Relaxed structures from a DFT study of these cases:
- a 2-atom Sn cluster on α-cristobalite SiO2(101) with 2.4 OSiMe3 and 2.4 OH per nm²
- a single Sn adatom on α-cristobalite SiO2(101) with 2.4 OSiMe3 and 2.4 OH per nm²
- a 3-atom Sn cluster on α-cristobalite SiO2(101) with 2.4 OSiMe3 and 2.4 OH per nm²
- a 4-atom Sn cluster on α-cristobalite SiO2(101) with 2.4 OSiMe3 and 2.4 OH per nm²
- a 5-atom Sn cluster on α-cristobalite SiO2(101) with 2.4 OSiMe3 and 2.4 OH per nm²
- a 6-atom Sn cluster on α-cristobalite SiO2(101) with 2.4 OSiMe3 and 2.4 OH per nm²

They can include metastable forms and reference structures, such as a clean host or a free molecule. Learned potentials proposed many of the starting structures, and made any amorphous part.

A slab (C12H48O64Si36Sn, net moment 2 μB), relaxed in r2SCAN+rVV10 with the first 40 atoms held:
161
Lattice="12.8567 0 0 -2.0524 12.6918 0 0 0 30.6" pbc="T T F"
H 7.08 2.814 2
H 3.353 5.987 2
H -0.375 9.16 2
H 8.755 12.333 2
H 1.73 0.184 2.474
H 10.859 3.357 2.474
H 7.132 6.53 2.474
H 3.405 9.703 2.474
O 5.86 1.102 3.332
O 2.133 4.275 3.332
O 11.262 7.448 3.332
O 7.535 10.621 3.332
Si 6.589 2.542 3.355
Si 2.862 5.715 3.355
Si -0.866 8.888 3.355
Si 8.264 12.061 3.355
Si 2.254 0.294 3.843
O 9.266 0.518 3.774
Si 11.383 3.467 3.843
O 5.539 3.691 3.774
Si 7.656 6.64 3.843
O 1.812 6.864 3.774
Si 3.929 9.813 3.843
O 10.942 10.037 3.774
O 0 2.816 3.898
O 9.129 5.989 3.898
O 5.402 9.162 3.898
O 1.675 12.335 3.898
Si 5.232 0.017 4.345
O 2.383 1.84 4.29
Si 1.505 3.19 4.345
O 11.512 5.013 4.29
Si 10.634 6.363 4.345
O 7.785 8.186 4.29
Si 6.907 9.536 4.345
O 4.058 11.358 4.29
O 7.806 2.577 4.414
O 4.078 5.75 4.414
O 0.351 8.923 4.414
O 9.48 12.096 4.414
Si 9.105 1.722 4.838
Si 5.377 4.892 4.847
Si 1.649 8.068 4.838
Si 10.779 11.232 4.847
O 10.411 2.673 4.867
O 6.682 5.846 4.866
O 2.956 9.018 4.866
O -0.779 12.197 4.869
O 5.257 0.64 5.836
O 10.666 7.011 5.825
O 6.947 10.168 5.837
O 1.502 3.801 5.852
O 8.917 1.12 6.32
O 5.188 4.298 6.334
O 1.437 7.465 6.315
O 10.6 10.592 6.318
O 5.852 8.27 7.244
Si 4.814 0.242 7.34
O 9.638 5.096 7.256
Si 10.248 6.593 7.326
Si 6.5 9.748 7.332
O 2.071 11.476 7.287
O 0.466 1.978 7.417
Si 1.13 3.455 7.386
O 11.107 0.591 7.736
O 7.398 3.785 7.714
O 3.648 6.905 7.654
Si 2.172 7.549 7.748
Si 9.602 1.182 7.777
Si 5.891 4.356 7.79
O -0.091 10.04 7.801
Si -1.593 10.628 7.792
O 3.741 1.312 7.893
O 9.12 7.595 7.9
O 5.397 10.779 7.905
O 0.046 4.485 8.001
O 6.108 0.286 8.303
Si 12.592 0.852 8.293
O 9.706 2.695 8.334
O 2.44 3.528 8.32
Si 8.886 4.087 8.274
O 5.966 5.875 8.35
O 11.538 6.689 8.287
Si 5.112 7.243 8.253
O 2.309 9.073 8.27
O 7.756 9.788 8.341
Si 1.403 10.418 8.318
O -1.485 12.174 8.275
O 8.715 0.278 8.762
O 5.027 3.451 8.801
O 1.288 6.7 8.786
O 10.34 9.766 8.788
Si 5.3 12.099 8.84
Si 3.653 2.6 8.865
Si -0.077 5.842 8.88
Si 8.985 8.885 8.878
O 8.896 4.666 9.786
O 5.04 7.838 9.76
O 1.449 10.967 9.835
O 12.587 1.256 9.899
H 4.648 8.707 9.893
H 8.404 5.47 9.978
H 12.291 2.127 10.186
H 0.696 11.449 10.217
O 3.383 2.143 10.378
O -0.308 5.533 10.441
O 8.72 8.39 10.375
O 5.1 11.688 10.378
H -0.037 8.652 10.457
H 7.564 2.103 10.645
H 5.858 1.736 10.916
H 11.142 8.319 10.891
H 3.971 5.127 11.115
C -0.687 8.268 11.247
H 6.353 9.896 11.343
C 6.854 1.67 11.355
H 0.981 3.823 11.368
H 6.914 6.056 11.404
H 2.264 7.014 11.424
H 9.732 0.338 11.463
H 5.326 4.13 11.646
Sn -1.767 12.197 11.587
Si -0.142 6.564 11.752
Si 5.279 12.608 11.764
Si 3.231 2.865 11.871
C 4.29 4.399 11.866
Si 8.075 8.181 11.888
H 8.53 5.704 12.067
C 7.675 6.378 12.124
H 5.636 8.471 12.093
H -0.59 8.955 12.094
C 6.497 9.14 12.115
H 0.892 2.261 12.227
H 6.877 2.298 12.25
C 1.429 3.214 12.155
C 1.639 6.723 12.272
C 7.067 12.645 12.283
H 7.475 11.677 12.569
H 3.143 11.775 12.648
H 2.056 5.818 12.706
H 4.273 4.9 12.837
H 10.628 5.754 12.802
H 1.713 7.519 13.019
H 9.555 9.815 12.992
C 4.169 11.806 13.02
H 9.248 0.634 13.13
H 3.28 0.715 13.061
H 1.281 3.729 13.107
C 11.676 5.816 13.101
H 7.227 6.25 13.114
H 6.509 9.647 13.082
H 4.853 1.515 13.203
C 3.778 1.68 13.191
H 10.232 8.189 13.154
C 9.306 8.761 13.157
H 4.487 10.778 13.2
H 12.015 4.801 13.322
H 11.732 6.397 14.024
H 4.17 12.334 13.975
H 3.485 2.07 14.17
H 8.861 8.678 14.152

A slab (C12H48O64Si36Sn, net moment 2 μB), relaxed in PBEsol with the first 40 atoms held:
161
Lattice="12.8567 0 0 -2.0524 12.6918 0 0 0 30.6" pbc="T T F"
H 7.08 2.814 2
H 3.353 5.987 2
H -0.375 9.16 2
H 8.755 12.333 2
H 1.73 0.184 2.474
H 10.859 3.357 2.474
H 7.132 6.53 2.474
H 3.405 9.703 2.474
O 5.86 1.102 3.332
O 2.133 4.275 3.332
O 11.262 7.448 3.332
O 7.535 10.621 3.332
Si 6.589 2.542 3.355
Si 2.862 5.715 3.355
Si -0.866 8.888 3.355
Si 8.264 12.061 3.355
Si 2.254 0.294 3.843
O 9.266 0.518 3.774
Si 11.383 3.467 3.843
O 5.539 3.691 3.774
Si 7.656 6.64 3.843
O 1.812 6.864 3.774
Si 3.929 9.813 3.843
O 10.942 10.037 3.774
O 0 2.816 3.898
O 9.129 5.989 3.898
O 5.402 9.162 3.898
O 1.675 12.335 3.898
Si 5.232 0.017 4.345
O 2.383 1.84 4.29
Si 1.505 3.19 4.345
O 11.512 5.013 4.29
Si 10.634 6.363 4.345
O 7.785 8.186 4.29
Si 6.907 9.536 4.345
O 4.058 11.358 4.29
O 7.806 2.577 4.414
O 4.078 5.75 4.414
O 0.351 8.923 4.414
O 9.48 12.096 4.414
Si 1.65 8.068 4.847
Si 9.108 1.72 4.853
O 10.418 2.673 4.883
Si 5.379 4.891 4.859
O 6.688 5.846 4.881
O 2.962 9.017 4.882
Si 10.78 11.231 4.858
O -0.774 12.197 4.885
O 10.68 6.998 5.841
O 6.965 10.166 5.847
O 5.264 0.623 5.855
O 1.501 3.795 5.867
O 8.916 1.127 6.347
O 1.41 7.475 6.331
O 10.584 10.595 6.337
O 5.179 4.305 6.356
O 5.865 8.248 7.233
O 9.665 5.064 7.28
Si 10.27 6.568 7.349
Si 6.517 9.728 7.344
O 2.072 11.46 7.319
Si 4.828 0.226 7.371
O 0.48 1.955 7.436
Si 1.142 3.44 7.41
O 3.642 6.902 7.619
O 7.396 3.8 7.729
O 11.104 0.595 7.779
Si 9.59 1.181 7.819
Si 5.884 4.369 7.82
Si 2.164 7.549 7.761
O -0.097 10.02 7.804
Si -1.601 10.617 7.815
O 3.758 1.304 7.933
O 9.126 7.561 7.927
O 5.402 10.754 7.921
O 0.047 4.454 8.051
Si 12.595 0.847 8.334
Si 8.879 4.093 8.32
O 11.553 6.672 8.331
Si 5.092 7.254 8.258
O 2.305 9.066 8.321
O -1.488 12.159 8.328
O 6.117 0.26 8.354
O 9.681 2.686 8.414
O 2.453 3.52 8.351
O 5.948 5.886 8.403
O 7.764 9.76 8.376
Si 1.387 10.412 8.356
O 8.723 0.255 8.811
O 1.311 6.677 8.815
O 10.348 9.745 8.828
Si 3.668 2.593 8.914
O 5.041 3.455 8.85
Si -0.06 5.821 8.933
Si 8.994 8.85 8.916
Si 5.311 12.06 8.886
O 8.874 4.689 9.832
O 4.965 7.884 9.753
H 4.574 8.772 9.828
O 12.61 1.255 9.947
O 1.4 10.961 9.88
H 8.482 5.566 9.98
H 12.351 2.146 10.242
H 0.603 11.399 10.258
O 3.4 2.139 10.433
O 8.742 8.335 10.416
O 5.121 11.595 10.419
O -0.271 5.526 10.51
H 0.124 8.68 10.525
H 7.62 2.006 10.908
H 11.287 8.352 10.969
H 5.886 1.623 11.073
H 2.421 6.911 11.336
C -0.53 8.29 11.321
H 4.164 5.022 11.419
H 1.034 3.837 11.503
C 6.87 1.524 11.557
H 6.351 9.781 11.608
Sn -1.767 12.232 11.608
H 9.778 0.042 11.666
Si 0.006 6.575 11.807
H 7.27 5.873 11.867
H 5.745 8.143 11.926
Si 5.271 12.436 11.87
Si 3.257 2.756 11.983
H 5.441 3.906 11.965
Si 8.213 8.17 11.992
C 4.4 4.224 12.14
H 9.032 5.782 12.139
C 1.819 6.668 12.226
C 6.51 8.878 12.215
H -0.416 8.973 12.18
H 0.893 2.23 12.314
C 1.466 3.179 12.273
C 8.12 6.348 12.384
H 6.849 2.089 12.504
C 7.039 12.4 12.463
H 2.21 5.739 12.664
H 3.103 11.528 12.663
H 9.529 10.097 12.813
H 7.371 11.407 12.797
H 3.099 0.524 13.001
H 1.97 7.478 12.96
H 10.816 5.942 13.092
H 10.397 8.571 13.15
C 9.405 9.044 13.128
C 4.132 11.56 13.054
H 4.764 1.155 13.188
C 3.7 1.427 13.205
H 4.343 4.657 13.152
H 4.474 10.523 13.197
H 9.21 0.404 13.31
H 1.337 3.666 13.254
C -0.953 5.896 13.252
H 6.362 9.143 13.275
H -0.683 4.845 13.441
H 7.936 6.228 13.465
H 4.112 12.051 14.04
H 3.447 1.769 14.223
H -0.721 6.472 14.163
H 9.002 9.045 14.154

A slab (C12H48O64Si36Sn, net moment 2 μB), relaxed in rev-vdW-DF2 with the first 40 atoms held:
161
Lattice="12.8567 0 0 -2.0524 12.6918 0 0 0 30.6" pbc="T T F"
H 7.08 2.814 2
H 3.353 5.987 2
H -0.375 9.16 2
H 8.755 12.333 2
H 1.73 0.184 2.474
H 10.859 3.357 2.474
H 7.132 6.53 2.474
H 3.405 9.703 2.474
O 5.86 1.102 3.332
O 2.133 4.275 3.332
O 11.262 7.448 3.332
O 7.535 10.621 3.332
Si 6.589 2.542 3.355
Si 2.862 5.715 3.355
Si -0.866 8.888 3.355
Si 8.264 12.061 3.355
Si 2.254 0.294 3.843
O 9.266 0.518 3.774
Si 11.383 3.467 3.843
O 5.539 3.691 3.774
Si 7.656 6.64 3.843
O 1.812 6.864 3.774
Si 3.929 9.813 3.843
O 10.942 10.037 3.774
O 0 2.816 3.898
O 9.129 5.989 3.898
O 5.402 9.162 3.898
O 1.675 12.335 3.898
Si 5.232 0.017 4.345
O 2.383 1.84 4.29
Si 1.505 3.19 4.345
O 11.512 5.013 4.29
Si 10.634 6.363 4.345
O 7.785 8.186 4.29
Si 6.907 9.536 4.345
O 4.058 11.358 4.29
O 7.806 2.577 4.414
O 4.078 5.75 4.414
O 0.351 8.923 4.414
O 9.48 12.096 4.414
Si 9.106 1.718 4.857
O 10.419 2.673 4.893
Si 5.379 4.888 4.865
O 6.689 5.847 4.892
Si 1.649 8.065 4.854
O 2.963 9.017 4.891
Si 10.78 11.228 4.866
O -0.772 12.197 4.894
O 5.258 0.643 5.849
O 10.672 7.016 5.837
O 1.502 3.81 5.865
O 6.953 10.17 5.851
O 8.902 1.105 6.344
O 1.412 7.451 6.333
O 10.591 10.578 6.344
O 5.181 4.281 6.357
O 9.623 5.093 7.269
Si 10.233 6.6 7.343
O 5.833 8.263 7.254
Si 6.481 9.751 7.349
O 2.047 11.469 7.298
Si 4.794 0.245 7.358
O 0.441 1.972 7.414
Si 1.108 3.458 7.404
O 3.638 6.857 7.654
O 11.099 0.538 7.766
Si 9.597 1.163 7.809
O 7.398 3.744 7.754
Si 5.889 4.34 7.823
Si 2.165 7.531 7.769
O -0.097 9.997 7.847
Si -1.598 10.616 7.829
O 3.702 1.317 7.905
O 9.087 7.606 7.905
O 5.359 10.788 7.905
O 0.006 4.485 8.023
Si 12.589 0.843 8.323
Si 8.893 4.074 8.309
O 11.51 6.707 8.338
Si 5.098 7.228 8.273
O 2.335 9.062 8.294
O -1.458 12.17 8.313
O 6.076 0.3 8.355
O 9.738 2.685 8.367
O 2.407 3.538 8.373
O 5.985 5.87 8.383
O 7.719 9.8 8.398
Si 1.405 10.403 8.352
O 8.696 0.281 8.816
O 1.279 6.697 8.831
O 10.318 9.774 8.845
Si 3.628 2.595 8.908
O 5.013 3.451 8.851
Si -0.101 5.842 8.926
Si 8.957 8.881 8.921
Si 5.272 12.092 8.88
O 8.913 4.654 9.833
O 4.989 7.827 9.788
O 12.586 1.266 9.934
H 4.553 8.69 9.901
O 1.466 10.949 9.883
H 8.448 5.488 10.013
H 12.248 2.135 10.217
H 0.707 11.444 10.267
O 3.372 2.121 10.429
O 8.701 8.347 10.418
O 5.078 11.649 10.42
O -0.321 5.534 10.501
H 0.002 8.686 10.519
H 7.63 2.088 10.792
H 11.165 8.346 10.942
H 5.897 1.735 10.978
H 4.018 5.116 11.218
C -0.66 8.297 11.308
H 0.977 3.832 11.425
H 2.315 6.965 11.414
H 6.284 9.815 11.45
H 9.749 0.181 11.531
C 6.878 1.639 11.46
H 7.013 5.942 11.606
Sn -1.748 12.181 11.661
H 5.359 4.081 11.756
Si -0.11 6.585 11.812
Si 5.265 12.551 11.836
Si 3.226 2.842 11.941
C 4.317 4.365 11.965
Si 8.085 8.156 11.965
H 5.618 8.304 12.098
C 1.42 3.219 12.222
H 8.695 5.701 12.17
H -0.564 8.982 12.166
C 6.445 9.019 12.188
H 0.866 2.267 12.301
C 7.802 6.332 12.27
C 1.691 6.743 12.293
H 6.873 2.24 12.384
C 7.061 12.538 12.367
H 7.427 11.556 12.689
H 3.104 11.697 12.695
H 2.099 5.855 12.788
H 10.673 5.799 12.947
H 4.292 4.851 12.954
H 1.792 7.593 12.988
H 9.511 9.922 12.96
H 3.246 0.656 13.095
C 4.135 11.736 13.079
H 9.266 0.553 13.199
H 1.281 3.744 13.179
C 11.738 5.86 13.208
H 10.253 8.324 13.232
C 9.301 8.865 13.197
H 6.404 9.467 13.191
H 4.825 1.463 13.299
C 3.743 1.626 13.258
H 7.427 6.21 13.301
H 4.462 10.704 13.272
H -0.776 4.844 13.451
H 4.125 12.276 14.038
H -1.027 6.474 14.118
H 3.418 2.001 14.243
H 8.853 8.831 14.204

A slab (C12H48O64Si36Sn2, net moment 2 μB), relaxed in r2SCAN+rVV10 with the first 40 atoms held:
162
Lattice="12.8567 0 0 -2.0524 12.6918 0 0 0 30.6" pbc="T T F"
H 7.08 2.814 2
H 3.353 5.987 2
H -0.375 9.16 2
H 8.755 12.333 2
H 1.73 0.184 2.474
H 10.859 3.357 2.474
H 7.132 6.53 2.474
H 3.405 9.703 2.474
O 5.86 1.102 3.332
O 2.133 4.275 3.332
O 11.262 7.448 3.332
O 7.535 10.621 3.332
Si 6.589 2.542 3.355
Si 2.862 5.715 3.355
Si -0.866 8.888 3.355
Si 8.264 12.061 3.355
Si 2.254 0.294 3.843
O 9.266 0.518 3.774
Si 11.383 3.467 3.843
O 5.539 3.691 3.774
Si 7.656 6.64 3.843
O 1.812 6.864 3.774
Si 3.929 9.813 3.843
O 10.942 10.037 3.774
O 0 2.816 3.898
O 9.129 5.989 3.898
O 5.402 9.162 3.898
O 1.675 12.335 3.898
Si 5.232 0.017 4.345
O 2.383 1.84 4.29
Si 1.505 3.19 4.345
O 11.512 5.013 4.29
Si 10.634 6.363 4.345
O 7.785 8.186 4.29
Si 6.907 9.536 4.345
O 4.058 11.358 4.29
O 7.806 2.577 4.414
O 4.078 5.75 4.414
O 0.351 8.923 4.414
O 9.48 12.096 4.414
Si 9.104 1.722 4.836
Si 5.377 4.892 4.846
Si 1.648 8.069 4.84
O 10.41 2.672 4.867
O 6.681 5.846 4.867
O 2.957 9.016 4.867
Si 10.778 11.235 4.855
O -0.774 12.191 4.866
O 5.276 0.633 5.838
O 10.676 7.003 5.828
O 6.934 10.157 5.842
O 1.522 3.8 5.852
O 8.89 1.12 6.313
O 5.181 4.294 6.332
O 1.43 7.485 6.325
O 10.591 10.639 6.347
O 9.642 5.063 7.229
Si 4.855 0.184 7.329
O 0.518 1.88 7.319
Si 10.27 6.551 7.322
O 5.9 8.222 7.262
Si 6.522 9.712 7.339
O 2.143 11.401 7.255
Si 1.144 3.368 7.365
O 11.116 0.581 7.649
O 3.649 6.937 7.646
O 7.394 3.773 7.704
Si 9.615 1.157 7.751
Si 5.881 4.322 7.788
Si 2.151 7.519 7.767
O -0.097 10.093 7.779
Si -1.608 10.663 7.827
O 3.747 1.204 7.908
O 9.156 7.556 7.917
O 0.04 4.365 8.005
O 5.41 10.714 7.952
O 6.139 0.238 8.304
Si 12.568 0.876 8.302
O 9.696 2.666 8.335
O 2.448 3.436 8.316
Si 8.887 4.062 8.255
O 11.566 6.603 8.278
Si 5.115 7.222 8.264
O 7.797 9.767 8.322
Si 1.4 10.413 8.307
O 5.926 5.83 8.383
O 2.221 9.02 8.377
O -1.538 12.173 8.411
O 8.753 0.228 8.739
O 5.035 3.372 8.774
O 1.309 6.578 8.761
O 10.364 9.74 8.812
Si 3.666 2.515 8.852
Si -0.064 5.733 8.869
Si 9.011 8.856 8.876
Si 5.335 12.061 8.851
O 12.463 1.467 9.81
O 8.905 4.661 9.761
O 5.041 7.822 9.769
O 1.425 11.038 9.806
H 12.077 2.339 9.935
H 8.421 5.473 9.939
H 4.648 8.691 9.897
H 1.061 11.918 9.94
O 3.425 2.031 10.366
O -0.295 5.419 10.43
O 8.712 8.361 10.368
H 0.003 8.523 10.408
O 5.15 11.696 10.404
H 7.767 2.128 10.655
H 11.17 8.186 10.789
H 6.059 1.781 10.931
H 3.9 5.051 11.064
C -0.673 8.153 11.183
H 9.921 0.234 11.335
C 7.056 1.7 11.367
H 0.973 3.677 11.405
H 6.343 9.852 11.372
H 6.928 6.021 11.451
H 2.277 6.871 11.49
H 5.287 4.098 11.596
Si -0.15 6.456 11.737
Si 3.245 2.771 11.849
C 4.246 4.342 11.82
Si 5.455 12.626 11.761
Si 8.089 8.15 11.887
H 0.92 2.038 12.047
H -0.62 8.867 12.011
C 1.426 3.004 12.134
H 8.564 5.676 12.056
C 7.71 6.346 12.145
H 5.65 8.416 12.121
C 6.505 9.093 12.137
C 7.271 12.579 12.182
H 7.09 2.325 12.263
C 1.614 6.58 12.309
H 7.625 11.587 12.462
H 1.989 5.653 12.739
H 4.222 4.853 12.785
H 10.59 5.69 12.773
H 3.355 11.838 12.762
H 9.633 9.802 12.851
H 3.476 0.621 13.031
H 9.528 0.558 13.021
H 1.229 3.397 13.135
C 11.637 5.736 13.076
H 1.681 7.357 13.077
H 10.26 8.179 13.133
C 9.349 8.776 13.108
H 6.524 9.593 13.107
C 4.394 11.886 13.097
H 4.978 1.544 13.152
C 3.892 1.624 13.159
H 7.299 6.219 13.151
H 11.96 4.718 13.303
H 4.711 10.868 13.324
H 11.7 6.321 13.997
H 4.423 12.466 14.022
H 3.587 1.977 14.148
H 8.924 8.79 14.115
Sn -1.64 12.177 14.089
Sn 0.485 10.43 14.258

A slab (C12H48O64Si36Sn2, net moment 2 μB), relaxed in r2SCAN+rVV10 with the first 40 atoms held:
162
Lattice="12.8567 0 0 -2.0524 12.6918 0 0 0 30.6" pbc="T T F"
H 7.08 2.814 2
H 3.353 5.987 2
H -0.375 9.16 2
H 8.755 12.333 2
H 1.73 0.184 2.474
H 10.859 3.357 2.474
H 7.132 6.53 2.474
H 3.405 9.703 2.474
O 5.86 1.102 3.332
O 2.133 4.275 3.332
O 11.262 7.448 3.332
O 7.535 10.621 3.332
Si 6.589 2.542 3.355
Si 2.862 5.715 3.355
Si -0.866 8.888 3.355
Si 8.264 12.061 3.355
Si 2.254 0.294 3.843
O 9.266 0.518 3.774
Si 11.383 3.467 3.843
O 5.539 3.691 3.774
Si 7.656 6.64 3.843
O 1.812 6.864 3.774
Si 3.929 9.813 3.843
O 10.942 10.037 3.774
O 0 2.816 3.898
O 9.129 5.989 3.898
O 5.402 9.162 3.898
O 1.675 12.335 3.898
Si 5.232 0.017 4.345
O 2.383 1.84 4.29
Si 1.505 3.19 4.345
O 11.512 5.013 4.29
Si 10.634 6.363 4.345
O 7.785 8.186 4.29
Si 6.907 9.536 4.345
O 4.058 11.358 4.29
O 7.806 2.577 4.414
O 4.078 5.75 4.414
O 0.351 8.923 4.414
O 9.48 12.096 4.414
Si 9.104 1.724 4.832
Si 5.376 4.891 4.847
Si 1.648 8.065 4.841
O 10.412 2.671 4.866
O 6.681 5.846 4.866
O 2.953 9.019 4.869
Si 10.777 11.235 4.854
O -0.772 12.187 4.867
O 5.28 0.64 5.836
O 1.562 3.805 5.842
O 10.688 7.006 5.83
O 6.894 10.144 5.854
O 8.883 1.128 6.306
O 5.182 4.287 6.33
O 1.438 7.454 6.319
O 10.572 10.647 6.345
O 9.574 5.088 7.178
Si 4.845 0.218 7.329
O 0.522 1.878 7.271
Si 1.142 3.369 7.339
Si 10.238 6.558 7.315
O 5.825 8.263 7.324
O 2.124 11.434 7.254
Si 6.482 9.738 7.369
O 11.112 0.594 7.631
Si 9.619 1.189 7.736
O 7.373 3.748 7.739
O 3.618 6.903 7.736
Si 5.87 4.333 7.792
Si 2.121 7.494 7.779
O -0.122 10.113 7.77
Si -1.637 10.68 7.828
O 3.733 1.243 7.888
O 0.019 4.383 7.902
O 9.14 7.587 7.896
O 5.408 10.771 8.005
Si 8.875 4.081 8.236
O 6.112 0.271 8.32
Si 12.566 0.899 8.274
O 9.721 2.705 8.298
O 2.406 3.444 8.341
O 11.504 6.563 8.315
Si 5.091 7.223 8.327
O 2.198 9.021 8.324
O 7.781 9.786 8.323
Si 1.384 10.407 8.253
O 5.951 5.85 8.351
O -1.551 12.189 8.41
O 8.744 0.291 8.733
O 4.996 3.415 8.786
Si -0.101 5.69 8.849
O 1.237 6.6 8.779
O 10.349 9.754 8.819
Si 3.642 2.535 8.861
Si 8.991 8.871 8.876
Si 5.328 12.13 8.884
O 8.935 4.71 9.73
O 12.466 1.527 9.764
O 5.069 7.762 9.848
O 1.433 10.994 9.791
H 12.11 2.415 9.872
H 8.356 5.45 9.94
H 0.97 11.813 10.008
H 4.386 8.37 10.181
O 3.414 2.023 10.367
O -0.297 5.215 10.371
O 8.702 8.371 10.367
H 7.885 2.356 10.507
O 5.163 11.886 10.468
H -0.195 8.205 10.622
H 10.937 7.883 10.803
H 6.213 1.992 10.941
H 3.344 5.083 10.939
H 10.111 0.568 10.99
H 6.656 6.157 11.08
H 6.258 9.831 11.16
C 7.247 1.941 11.29
C -0.957 7.811 11.305
H 4.915 4.431 11.415
H 0.77 3.308 11.551
Si 7.76 0.195 11.704
C 3.86 4.489 11.698
Si 3.17 2.765 11.845
Si -0.509 6.073 11.791
Si 7.96 8.13 11.832
Sn 2.516 9.771 11.778
C 9.617 0.13 11.859
C 7.322 6.381 11.918
H 8.107 5.627 11.982
H 7.948 11.809 11.983
H 1.004 1.644 12.085
H 10.158 4.996 12.116
C 6.557 9.323 12.075
H 7.345 2.597 12.159
C 1.353 2.671 12.217
H 1.877 6.601 12.181
H -0.978 8.474 12.172
H 5.677 8.795 12.452
H 3.799 5.034 12.643
H 9.924 0.708 12.736
C 11.056 5.118 12.724
C 1.065 6.173 12.775
H 6.715 6.283 12.823
H 6.833 10.078 12.81
H 11.444 4.118 12.938
H 3.855 0.747 13.074
H 5.165 1.934 13.087
H 9.667 9.405 13.098
C 4.084 1.815 13.151
H 1.145 2.965 13.248
H 1.397 5.212 13.164
C 9.188 8.428 13.2
H 3.819 12.359 13.221
H 9.969 7.672 13.254
C 4.907 12.309 13.279
H 5.179 11.281 13.523
H 0.898 6.842 13.626
H 10.781 5.577 13.675
Sn 0.729 10.705 13.672
H 7.273 0.251 14.113
H 3.766 2.144 14.143
H 8.652 8.424 14.153

A slab (C12H48O64Si36Sn2, net moment 2 μB), relaxed in r2SCAN+rVV10 with the first 40 atoms held:
162
Lattice="12.8567 0 0 -2.0524 12.6918 0 0 0 30.6" pbc="T T F"
H 7.08 2.814 2
H 3.353 5.987 2
H -0.375 9.16 2
H 8.755 12.333 2
H 1.73 0.184 2.474
H 10.859 3.357 2.474
H 7.132 6.53 2.474
H 3.405 9.703 2.474
O 5.86 1.102 3.332
O 2.133 4.275 3.332
O 11.262 7.448 3.332
O 7.535 10.621 3.332
Si 6.589 2.542 3.355
Si 2.862 5.715 3.355
Si -0.866 8.888 3.355
Si 8.264 12.061 3.355
Si 2.254 0.294 3.843
O 9.266 0.518 3.774
Si 11.383 3.467 3.843
O 5.539 3.691 3.774
Si 7.656 6.64 3.843
O 1.812 6.864 3.774
Si 3.929 9.813 3.843
O 10.942 10.037 3.774
O 0 2.816 3.898
O 9.129 5.989 3.898
O 5.402 9.162 3.898
O 1.675 12.335 3.898
Si 5.232 0.017 4.345
O 2.383 1.84 4.29
Si 1.505 3.19 4.345
O 11.512 5.013 4.29
Si 10.634 6.363 4.345
O 7.785 8.186 4.29
Si 6.907 9.536 4.345
O 4.058 11.358 4.29
O 7.806 2.577 4.414
O 4.078 5.75 4.414
O 0.351 8.923 4.414
O 9.48 12.096 4.414
Si 9.103 1.721 4.837
Si 5.376 4.892 4.847
Si 1.648 8.069 4.84
O 10.41 2.671 4.867
O 6.681 5.845 4.867
O 2.957 9.016 4.866
Si 10.778 11.235 4.856
O -0.774 12.191 4.866
O 5.284 0.635 5.837
O 10.678 7.001 5.828
O 6.941 10.155 5.843
O 1.516 3.799 5.853
O 8.883 1.122 6.314
O 5.179 4.295 6.333
O 1.43 7.487 6.325
O 10.588 10.642 6.348
O 9.64 5.061 7.232
O 2.138 11.404 7.242
Si 4.853 0.185 7.324
O 0.508 1.884 7.324
Si 10.268 6.55 7.322
O 5.9 8.221 7.257
Si 6.524 9.709 7.338
Si 1.137 3.372 7.367
O 11.106 0.579 7.647
O 3.647 6.942 7.649
O 7.389 3.773 7.705
Si 9.605 1.156 7.754
Si 5.877 4.324 7.79
Si 2.149 7.525 7.768
O -0.1 10.1 7.78
Si -1.612 10.666 7.829
O 3.746 1.211 7.893
O 9.152 7.556 7.909
O 5.408 10.713 7.94
O 0.037 4.371 8.011
O 6.13 0.232 8.309
Si 12.556 0.878 8.303
O 9.688 2.664 8.339
O 2.443 3.438 8.315
Si 8.882 4.062 8.258
O 11.561 6.606 8.282
Si 5.114 7.226 8.264
O 7.792 9.761 8.331
Si 1.399 10.421 8.302
O 5.922 5.832 8.385
O 2.217 9.027 8.374
O -1.548 12.176 8.415
O 8.743 0.228 8.743
Si 3.662 2.515 8.845
O 5.028 3.377 8.778
O 1.307 6.584 8.76
O 10.362 9.739 8.811
Si 5.33 12.053 8.848
Si -0.066 5.74 8.874
Si 9.012 8.851 8.876
O 12.44 1.472 9.809
O 8.896 4.662 9.763
O 5.045 7.83 9.768
O 1.431 11.057 9.795
H 12.055 2.347 9.923
H 8.437 5.49 9.932
H 4.658 8.703 9.895
H 1.068 11.94 9.922
O 3.418 2.014 10.352
O -0.294 5.434 10.437
O 8.725 8.342 10.366
H 0.058 8.528 10.401
O 5.144 11.669 10.397
H 7.708 2.108 10.694
H 11.226 8.255 10.832
H 6.003 1.725 10.945
H 3.955 4.982 11.173
C -0.608 8.184 11.198
H 9.892 0.224 11.353
C 6.997 1.656 11.391
H 0.986 3.693 11.389
H 6.381 9.849 11.395
H 6.965 6.006 11.528
H 2.315 6.827 11.469
H 5.307 3.99 11.721
Si -0.12 6.474 11.741
Si 5.422 12.586 11.767
Si 3.223 2.7 11.858
C 4.263 4.245 11.918
Si 8.127 8.148 11.897
H 0.884 2.033 11.97
H -0.492 8.889 12.028
C 1.406 2.985 12.105
H 8.625 5.678 12.067
H 5.683 8.399 12.108
C 6.536 9.077 12.147
C 7.771 6.344 12.187
C 7.237 12.579 12.201
H 7.009 2.266 12.298
C 1.652 6.563 12.296
H 7.607 11.603 12.518
H 2.009 5.634 12.737
H 10.621 5.735 12.803
H 9.646 9.842 12.819
H 3.341 11.744 12.779
H 3.399 0.473 12.895
H 4.212 4.726 12.897
H 9.455 0.593 13.022
C 3.795 1.466 13.125
H 1.198 3.353 13.113
C 11.672 5.773 13.093
H 1.742 7.349 13.052
H 10.315 8.23 13.107
C 9.394 8.811 13.091
H 6.543 9.558 13.128
C 4.381 11.814 13.1
H 4.88 1.389 13.178
H 7.404 6.224 13.211
H 11.985 4.752 13.326
H 4.726 10.803 13.316
H 11.751 6.363 14.009
H 4.411 12.387 14.029
H 3.426 1.742 14.116
H 8.983 8.827 14.104
Sn -0.842 11.24 14.212
Sn 12.325 0.675 14.407
